Simulation summary

We ran r²SCAN on NiFePdCo in P31m (remark: doubtful: it includes the strain energy of another functional's geometry) and found that its mixing energy relative to NiFe₂Co and NiPd₂Co in the P6̄m2 structure is -50.19 meV atom⁻¹.